Calculated properties

LaAgOTe (P4/nmm); r2SCAN+rVV10; calculated VBM–CBM gap: 2.02 eV